Calculated properties

Within PBEsol ΔSCF on r2SCAN+rVV10 geometries, a surface Al atom (bonded to 3 O, and to N of the adsorbate; 0.4 Å above the adsorbate-free surface's top heavy atom) beside intact adsorbed SiH2(NEt2)2 on bare α-Al2O3(0001) (coverage 0.73 per nm²) (remark: its lab check passed, but had no case like this; partly dissociated, with a bond stretched by over 18%; its calibration, in a metal, may not carry over) is found to have an Al 2p3/2 binding energy (referenced to the vacuum level of the adsorbate-free surface, calibrated to one measured line) of 78.22 eV. Within r2SCAN ΔSCF on r2SCAN+rVV10 geometries, an Al atom (bonded to 2 C and Cl, and to N of the surface) of intact adsorbed AlMe2Cl on clean (10-10) surface of AlN (at a coverage of 1.08/nm²) (remark: its lab check passed, but had no case like this; its calibration, in a metal, may not carry over; at best metastable, as a reacted form is lower) is found to have an Al 2p3/2 binding energy (referenced to the vacuum level of the adsorbate-free surface, calibrated to one measured line) of 79.53 eV. Within PBEsol ΔSCF on r2SCAN+rVV10 geometries, a surface Al atom (bonded to 6 Ru and 3 Al, and to Cl of the adsorbate; level with the adsorbate-free surface's top heavy atom) beside reacted HCl (split into Cl (on Al and Ru) and H (on Ru)) on bare RuAl(110) (coverage 1.00 per nm²) (remark: its lab check passed, but had no case like this; its calibration, in a metal, may not carry over; other products may be lower) is found to have an Al 2p3/2 core-electron binding energy (CEBE) from EF on a scale anchored to one measured line of 72.33 eV.